Computed values

Crystal	System	Theory	Remark	Stable charge with the Fermi level at the VBM of 4H-SiC [e]	Stable charge with the Fermi level at the CBM of 4H-SiC [e]
H interstitial near the SiO$_{2}$/4H-SiC(1-100) interface	2.3 Å into the amorphous SiO2 from interface 1, bonded to 1 O at charge +1, bonded to 1 O at charge -1	TASK	one site in one model; shallow levels aren't counted; probably a metastable form; the H stays a proton, with its electrons on the stack's own atoms; its depth differs with its charge	1	-1